formula & functional & remark & barrier to splitting gaseous H2S by a learned potential, which relaxed the structures [eV] \\
\hline
orthorhombic nickel germanide(011) & PET-MAD, on structures that it relaxed and DFT didn't & on (011), with the saddle 0.24 eV below the gas & 0.00 \\